Computed values

With r²SCAN+U+rVV10, we obtain for the (0 1 0) NiMoO4 surface (P2/c) a semilocal ionisation energy of 8.15 eV and a semilocal electron affinity of 5.27 eV.
With r²SCAN+rVV10, we obtain for the (1 0 0) surface of Hg2(S3)(SO4) (P-1) (remark: the crystal distorts in a learned potential) a semilocal ionisation energy of 5.47 eV and a semilocal electron affinity of 4.09 eV.